First-principles data

Q: What does TASK give for an O vacancy near the HfO$_2$/Ga-terminated GaAs(001) interface (2.3 Å into the amorphous HfO2 from interface 2, the lower cation-terminated (001) face of GaAs against HfO2, at a site bonded to 3 Hf) (remark: one site in one model; one charge is only metastable; the defect moves or rebonds away from this site; not converged with the cell's size; a lower structure may be missing; the same calculation in HSE06 missed its lab check)?
A: The defect transition level (+2/0) above E$_V$ of GaAs is 2.39 eV.

Task: estimate the TASK result for Ga_As defect near the interface between Al$_2$O$_3$ and As-terminated GaAs(001) (3.4 Å into the GaAs from interface 2, the lower As-terminated (001) face of GaAs against Al2O3, at a site bonded to 4 Ga) (remark: one site in one model; not converged with the cell's size; the same calculation in HSE06 missed its lab check).
Answer: defect transition level (0/-1) above E$_V$ of GaAs 0.35 eV